Compound & Theory & Result \\
\hline
Co2Si(001)/BiTaO4(010) junction & r2SCAN+rVV10 & shortest interfacial contact distance 1.70 Å; interfacial dipole shift 1.37 eV \\
Si(111)/MgAl2C2(0001) junction & r2SCAN+rVV10 & shortest interfacial contact distance 1.92 Å \\
ScSe(100)/NiO(100) junction & r2SCAN+rVV10 & shortest interfacial contact distance 2.90 Å; interfacial dipole shift -0.351 eV \\
Pt(111)/PbF2(111) junction & r2SCAN+rVV10 & shortest interfacial contact distance 2.22 Å; interfacial dipole shift 0.563 eV \\
Hf(0001)/TiO2(112) (I4_1/amd) junction & r2SCAN+rVV10 & shortest interfacial contact distance 2.14 Å; interfacial dipole shift -0.724 eV \\
Ta2AlC(0001)/Li3Sb(111) junction & r2SCAN+rVV10 & shortest interfacial contact distance 2.71 Å; interfacial dipole shift 2.99 eV \\
MgCu2(110)/SrGd2O4(001) junction & r2SCAN+rVV10 & shortest interfacial contact distance 1.89 Å; interfacial dipole shift 1.16 eV \\
I4/mmm In(110) on F-43m GaP(100) & r2SCAN+rVV10 & shortest interfacial contact distance 2.53 Å; interfacial dipole shift -0.502 eV \\
Pnnm CaCl2(110) on Fd-3m Si(100) & r2SCAN+rVV10 & shortest interfacial contact distance 2.30 Å; interfacial dipole shift -0.233 eV \\
Ru(10-10)/BaO(100) junction & r2SCAN+rVV10 & shortest interfacial contact distance 2.09 Å; interfacial dipole shift 3.41 eV \\
P-6m2 MoP(10-10) on Fm-3m CaS(100) & r2SCAN+rVV10 & shortest interfacial contact distance 2.15 Å; interfacial dipole shift 1.47 eV \\
Co2FeAl(100)/LiBr(100) junction & r2SCAN+rVV10 & shortest interfacial contact distance 2.85 Å; interfacial dipole shift 0.998 eV \\
CuMnAs(001)/SrTiO3(100) junction & r2SCAN+rVV10 & shortest interfacial contact distance 1.99 Å; interfacial dipole shift 0.203 eV \\
Fm-3m Pd(111) on Fm-3m CaO(100) & r2SCAN+rVV10 & shortest interfacial contact distance 2.27 Å; interfacial dipole shift 2.48 eV \\
tetragonal YSi2(001)/monoclinic HfO2(111) junction & r2SCAN+rVV10 & shortest interfacial contact distance 2.08 Å; interfacial dipole shift 0.692 eV \\
I41/amd Sn(100) on Fm-3m SrS(100) & r2SCAN+rVV10 & shortest interfacial contact distance 2.75 Å; interfacial dipole shift 0.885 eV \\
Cr2AlC(0001)/AlSb(111)A junction, coincidence cell 3 & r2SCAN+rVV10 & shortest interfacial contact distance 2.51 Å; interfacial dipole shift 0.711 eV \\
Au(110)/SrIn2P2(10-10) junction & r2SCAN+rVV10 & shortest interfacial contact distance 2.55 Å; interfacial dipole shift 1.57 eV \\
Th(100)/SrO(100) junction & r2SCAN+rVV10 & shortest interfacial contact distance 2.58 Å; interfacial dipole shift 3.11 eV \\
LaS(100)/TaN(10-10) (P-62m) junction, coincidence cell 3 & r2SCAN+rVV10 & shortest interfacial contact distance 2.33 Å \\
ZrB2(10-11)/Li3Sb(111) junction & r2SCAN+rVV10 & shortest interfacial contact distance 2.14 Å; interfacial dipole shift 1.25 eV \\
P63/mmc Zr(10-11) on Fm-3m MgO(100) & r2SCAN+rVV10 & shortest interfacial contact distance 2.29 Å; interfacial dipole shift 2.20 eV \\
TaC(100)/rhombohedral GeTe(11-20) junction & r2SCAN+rVV10 & shortest interfacial contact distance 2.04 Å; interfacial dipole shift -0.968 eV \\
Fm-3m ScSe(100) on Fm-3m Ir2P(100), fit 2 & r2SCAN+rVV10 & shortest interfacial contact distance 2.40 Å; work function difference (ScSe minus Ir2P) -2.12 eV \\